monoclinic scandium hafnium titanium nitride Sc₅HfTi₂N₈ (P2/m, #10)
functional: r²SCAN
density: 5.83 g/cm3
E_hull (compound itself excluded from the hull): 21 meV atom⁻¹
cohesive energy per atom: 6.75 eV/atom
density of states at the Fermi level: 0.21 per eV per atom